Simulation summary

Q: What does B3LYP-D4/C-PCM with no outer waters give for aqueous [ReO3F(H2O)2] (distorted octahedral, singlet)?
A: The rhenium–fluorine bond length is 1.957 angstrom, the shortest bond length from Re to oxo is 1.712 Å, the longest bond length from Re to oxo is 1.720 Å and the Re–OH2 bond length is 2.293 angstrom.